DFT results

Compound & Symmetry & Functional & G [GPa] & Young's modulus of elasticity [GPa] \\
\hline
Hf2NiAl3 & R-3m & r2SCAN meta-GGA & 104 & 250 \\